First-principles data

4-atom molybdenum nucleus on α-cristobalite SiO$_2$(101) bearing 4.9 single (non-geminal) silanols per nm² by r²SCAN+rVV10 (remark: this method missed its lab check; reactions weren't searched for, so a lower one may exist) -> energy of the configuration with broken surface bonds relative to the lowest-energy intact one -1.44 eV
gas-phase protolysis RuCp2 + HCl → RuCpCl + CpH by ωB97M-V//ωB97X-D3(BJ) (remark: this method missed its lab check on activation energies; the saddle lies below the separated products) -> enthalpy of the singlet transition state relative to the separated reactants at 298 K 156.3 kJ/mol
gaseous Fe(dmbd), name: (2,3-dimethylbutadiene)iron by B2GP-PLYP-D3(BJ)//ωB97X-D3(BJ) (remark: the triplet is spin-contaminated, so the true gap may differ much) -> triplet energy relative to the quintet (without ZPE) 0.27 eV
CH$_2$CH* → CH$_2$* + CH* on Al-terminated Al$_3$Ta(110) by RPBE//rev-vdW-DF2 (remark: not checked against measurements) -> reaction energy E$_{rxn}$, non-interacting separate adsorbates 0.25 eV
dissociative electron ionisation of an isolated SiFBr$_2$ molecule into SiFBr⁺, atomic bromine and 2 outgoing electrons by ωB97M-V//ωB97X-D3(BJ) (remark: not checked against measurements) -> thermodynamic threshold energy at 0 K 11.75 eV
the gas-phase ligand exchange TiCl4 + Zn(C2H5)2 → Ti(C2H5)Cl3 + Zn(C2H5)Cl by CCSD(T)//ωB97X-D3(BJ) (remark: not checked against measurements) -> heat of reaction ΔH at 298 K -17.5 kJ/mol
CuI (110), reaction Cu* + I* + HNMe2(g) → Cu(NMe2)* + HI(g) at a top Cu atom (originally bonded to 3 I), 1.52 nm² surface cell by HSE06-D3(BJ)//r²SCAN+rVV10 (remark: not checked against measurements; includes a rearrangement of the surface) -> reaction energy of ligand uptake 2.22 eV
Mg on a Cu site at the Σ5 (310)[001] symmetric tilt grain boundary of θ-phase CuAl$_2$, one segregated atom for every 0.91 nm² of boundary by GGA-PBEsol (remark: not checked against measurements) -> E$_{seg}$,min (from a substitutional site in bulk CuAl$_2$, negative if bound) -0.16 eV
free pair of neutral vanadium and cesium atoms, lowest electronic state obtained, classical binary collision, repulsive part of the potential only, energy in the centre-of-mass frame by scalar-relativistic CCSD(T) (remark: not checked against measurements; less sure, as one determinant describes the pair poorly) -> transport cross section at 100 eV 4.79 Å², transport cross section at 300 eV 2.92 Å², transport cross section at 1000 eV 1.50 Å², transport cross section at 3000 eV 0.777 Å²
interstitial N at the coincidence interface of Pnma NiSi(010) with Ta-terminated WC-type TaN(0001), one solute atom per 1.42 nm², matched at 5:19 surface cells, rotated by 7.4°, TaN strained by 3.5% and -3% by GGA-PBEsol (remark: the same calculation in r2SCAN missed its lab check; an idealized interface, with no sites tried inside the TaN; the conductor would break within itself first) -> effect of solute on work of separation, per solute atom, Rice-Wang (positive = cohesion-enhancing, negative = embrittling), TaN-side fracture surface carrying the solute -1.75 eV
reaction Rh(C2H4)2(Cp)* → Rh(cyclo[CCHCHCHCH])(C2H4)2* + H* on Rh(111) precovered with 1.3 (Cp) per nm², surface cell area 1.57 nm² by harmonic transition-state theory on r²SCAN+rVV10//rev-vdW-DF2 (remark: the same calculation in rev-vdW-DF2 missed its lab check on clean surfaces' barriers; the slab's lower magnetic state isn't used; may be too fast, as any rise to the separated fragments isn't counted) -> log10 of the rate constant of the forward reaction in s⁻¹ at 200 °C 8.5, log10 of the rate constant of the forward reaction in s⁻¹ at 300 °C 9.3, log10 of the rate constant of the forward reaction in s⁻¹ at 400 °C 9.9
MgAl$_2$O$_4$ in the amorphous state, reaction Al-O + H2O → Al-OH + H-O of one molecule with one Al-O bond, one bond chosen as representative, 1.78 Å long, coordination 4 O at the attacked Al and 3 Al at the leaving O, angles to the bond at that O 112° and 117° by r²SCAN+rVV10 (remark: barely checked against measurements; a learned potential made the glass; other bonds change too; probably about 0.2 eV too low, to judge by coupled cluster on molecules; the search is unsure in glasses with a metal; includes the molecule's move from another atom, where it may react more easily; the attacked bond doesn't fully break; a higher saddle may lie on the way) -> activation energy relative to the molecule's lowest-energy state next to the bond 1.27 eV